Computed values

| crystal | symmetry | system | method | remark | result |
|---|---|---|---|---|---|
| SnSi3 | Pmmn | - | HSE06 | - | computed min. direct gap 0.993 eV |
| hexagonal CsRbS | P6_3/mmc | - | PET-OMAD-S (machine-learned potential) | - | lowest optical phonon frequency at Γ (imaginary shown as negative) 25.27 cm-1 |
| MgAg2TiS4 | I-4 | - | PBEsol | - | C13 59.53 GPa; C33 75.28 GPa; C44 14.22 GPa; Voigt-Reuss-Hill Poisson ratio ν_VRH 0.413; longitudinal sound velocity v_l (polycrystalline) 4.542 km/s; transverse acoustic velocity v_T in polycrystalline form 1.746 km/s |
| cubic TaZrWMo | F-43m | - | TM | - | N(E) within ~0.2 eV of E_F 1.170 states/eV per atom; Fermi velocity averaged over the Fermi surface 5.359 10⁵ m/s |
| hexagonal Ca2AgCuAs2 | P-6m2 | in the Sr2AgCuAs2 lattice | SevenNet-0 (machine-learned potential) | without LO-TO splitting | highest-frequency Γ mode without LO–TO splitting 176 cm-1 |
| LaY3P4 | Pm-3m | - | r²SCAN | - | ρ_calc 4.537 g/cm³; average nearest-neighbor distance 2.893 Å; lattice constant a 5.787 Å; mean bond length at the La site for 6-fold coordination 2.893 Å; mean bond length at the Y site for 6-fold coordination 2.893 Å |
| Ca2Au2AsBi | P3m1 | - | OFR2 | - | cell volume per atom 23.4 Å³/atom |
| orthorhombic Ta2NbAsP2 | Amm2 | uniaxial [001] strain of -3% | LAK | - | N(E) within ~0.2 eV of E_F 0.134 states/eV per atom |
| Sr3PbS4 | P4/mmm | - | PBEsol | - | low-frequency dielectric constant 38.4 |
| monoclinic MnTa2O6 | C2/m | in the MnV2O6 lattice | HSE06 | - | max. atomic spin moment m_s 4.553 μ_B |
| cubic SrZn5 | F-43m | - | HSE06 | without LO-TO splitting | highest-frequency Γ mode without LO–TO splitting 188 cm-1 |
| tetragonal GaB2N2P | I-4m2 | - | PBEsol+D3 | - | computed min. direct gap 0.749 eV |